| crystal | symmetry | case | expt. | method | result |
|---|---|---|---|---|---|
| FeMoF6 | P-3m1 | - | - | r2SCAN+U | largest atomic moment 4.09 μB; magnetisation 0.06 T; lead of parallel spins over the best other order -58 meV per magnetic atom |
| orthorhombic FeGaO3 | Pna21 | - | band gap = 2.7 eV (approximate value, photocatalyst powder) | HSE | calculated band gap 3.68 eV |
| Cu2HfRuS5 (copper hafnium ruthenium sulfide) | P1 | without spin polarization | - | r2SCAN+rVV10 | volume 17.6 Å³/atom |
| TiV5Ga2 intermetallic | Pmmm | - | - | r²SCAN | largest atomic moment 1.44 μB; magnetisation 0.00 T; size of the spin polarisation at Fermi level 0.00 %; lead of parallel spins over the best other order -46.3 meV per magnetic atom |